DFT results

We ran DFT-r2SCAN on an In atom (bonded to 5 O; 2.56 Å from the defect) at an O vacancy (charge +2; the missing O was bonded to 3 In; nearest metals In at 2.2 Å, In at 2.3 Å, In at 2.6 Å, Ga at 3.3 Å and Zn at 3.7 Å) in amorphous InGaZnO4 of low density (4.75 g/cm³) (remark: not checked against measurements; a learned potential made the glass; includes a lasting rearrangement of the glass; without the cell's charged background, about 0.2 eV higher per unit of positive charge; with the core hole its sign may differ) and found that its initial-state In 1s binding-energy shift (relative to its element's mean in the defect-free film) is 0.90 eV and its initial-state In 1s binding-energy shift (relative to the same atom without the defect) is 0.75 eV.